formula & case & theory & remark & result \\
\hline
bulk FE-Hf$_{0.5}$Zr$_{0.5}$O$_{2}$ (Pca21) & ordered alloy, stress-free & HSE06 on r2SCAN+rVV10 geometries & not checked against measurements & theoretical band gap 5.75 eV \\
wurtzite AlN with Mg on 8.33% of the cation sites and Zr on 8.33% of the cation sites & (0001) film at +3% biaxial strain, one quasi-random Al40Mg4Zr4N48 cell & HSE06 on r2SCAN+rVV10 geometries & this method missed its lab check & theoretical band gap (counting any defect levels) 3.57 eV \\
Hf$_{0.5}$Zr$_{0.5}$O$_{2}$ (polar orthorhombic Pca2₁) doped with La on 6.25% of the cation sublattice and charge-balanced by vacancies on 1.56% of O sites & epitaxially strained to the (001) plane of the polar phase at -2% biaxial strain, in its own lowest-energy orientation, single Hf$_{15}$Zr$_{15}$La$_{2}$O$_{63}$ SQS & r2SCAN+rVV10 & not checked against measurements & theoretical band gap (counting any defect levels) 4.02 eV \\
t-phase HfO$_{2}$ (space group P42/nmc) with 9.38 cation% Ce & σ = 0, single SQS configuration, Hf$_{29}$Ce$_{3}$O$_{64}$ & HSE06 on r2SCAN+rVV10 geometries & not checked against measurements & theoretical band gap (counting any defect levels) 4.11 eV \\